DFT results

## PdCuAgAu [P4mm]
r2SCAN results
colour CIELAB (L*): 84
colour CIELAB (a*): 1
colour CIELAB (b*): 7
colour CIELAB (C*): 7

## YRu2RhB [P4/mmm]
r2SCAN results
colour CIELAB (L*): 72
colour CIELAB (a*): 0.00
colour CIELAB (b*): -11
colour CIELAB (C*): 11

## La3GeC [Pmc21]
r2SCAN results
colour CIELAB (L*): 73
colour CIELAB (a*): 0.00
colour CIELAB (b*): -1
colour CIELAB (C*): 1

## Sc3Au4Al2 [C2/m]
r2SCAN results
colour CIELAB (L*): 77
colour CIELAB (a*): 1
colour CIELAB (b*): 6
colour CIELAB (C*): 6

## CaAu11Ge [C2/m]
r2SCAN results
colour CIELAB (L*): 84
colour CIELAB (a*): 1
colour CIELAB (b*): 11
colour CIELAB (C*): 11

## Ba2AgIn4Sn3 [P-4m2]
r2SCAN results
colour CIELAB (L*): 80
colour CIELAB (a*): -1
colour CIELAB (b*): -1
colour CIELAB (C*): 2

## HfNb2AlC2 [P63/mmc]
r2SCAN results
colour CIELAB (L*): 74
colour CIELAB (a*): 3
colour CIELAB (b*): 2
colour CIELAB (C*): 4

## ZrRuSn [P-62m]
r2SCAN results
colour CIELAB (L*): 78
colour CIELAB (a*): 0.00
colour CIELAB (b*): 0.00
colour CIELAB (C*): 1